crystal, space group, method, result
SrCo4As12, "Im-3, no. 204", r²SCAN, average partial charge on strontium by Bader partitioning 1.41 e; average partial charge on cobalt by Bader partitioning 0.14 e; average partial charge on arsenic by Bader partitioning -0.16 e
HfTa2Ga, "Cmcm, no. 63", r²SCAN, average partial charge on hafnium by Bader partitioning 1.34 e; average partial charge on tantalum by Bader partitioning 0.11 e; average partial charge on gallium by Bader partitioning -1.55 e
Ag4Zn5Al2, "P2/m, no. 10", r²SCAN, average partial charge on silver by Bader partitioning -0.56 e; average partial charge on zinc by Bader partitioning 0.15 e; average partial charge on aluminum by Bader partitioning 0.76 e
InGeNbO6, P42nm, r²SCAN, average partial charge on indium by Bader partitioning 2.03 e; average partial charge on germanium by Bader partitioning 2.58 e; average partial charge on niobium by Bader partitioning 2.91 e; average partial charge on oxygen by Bader partitioning -1.25 e
Cs2AgTaS4, Fddd, r2SCAN+rVV10, average partial charge on cesium by Bader partitioning 0.83 e; average partial charge on silver by Bader partitioning 0.33 e; average partial charge on tantalum by Bader partitioning 2.01 e; average partial charge on sulfur by Bader partitioning -1.00 e
Dy3Ni19B10, "C2/m, no. 12", r²SCAN, average partial charge on dysprosium by Bader partitioning 1.64 e; average partial charge on nickel by Bader partitioning -0.09 e; average partial charge on boron by Bader partitioning -0.32 e
AgCu2IrCl8, "P-1, no. 2", r2SCAN+U, average partial charge on silver by Bader partitioning 0.78 e; average partial charge on copper by Bader partitioning 0.76 e; average partial charge on iridium by Bader partitioning 1.18 e; average partial charge on chlorine by Bader partitioning -0.44 e
Ca2Co5C4, "Fmmm, no. 69", r²SCAN, average partial charge on calcium by Bader partitioning 1.33 e; average partial charge on cobalt by Bader partitioning 0.37 e; average partial charge on carbon by Bader partitioning -1.13 e
Zr2(PO4)3, "R-3c, no. 167", r²SCAN, average partial charge on zirconium by Bader partitioning 2.83 e; average partial charge on phosphorus by Bader partitioning 3.92 e; average partial charge on oxygen by Bader partitioning -1.45 e
BaTiSeS2, "C2221, no. 20", r²SCAN, average partial charge on barium by Bader partitioning 1.56 e; average partial charge on titanium by Bader partitioning 1.78 e; average partial charge on selenium by Bader partitioning -1.10 e; average partial charge on sulfur by Bader partitioning -1.12 e
Sr3Pd2Pt7, "R-3m, no. 166", r²SCAN, average partial charge on strontium by Bader partitioning 1.41 e; average partial charge on palladium by Bader partitioning -0.17 e; average partial charge on platinum by Bader partitioning -0.56 e
TlReF6, "C2/m, no. 12", r²SCAN, average partial charge on thallium by Bader partitioning 0.96 e; average partial charge on rhenium by Bader partitioning 2.92 e; average partial charge on fluorine by Bader partitioning -0.65 e